First-principles data

RPA on r²SCAN's orbitals run on sodium interstitial in amorphous HfO2, in charge state +1, mean value across supercells (remark: not checked against measurements; a learned potential made the glass; a lower path may be missing; from 1 of 4 cells) finished: barrier change versus r2SCAN for 10 Å migration from the most stable site = 0.05 eV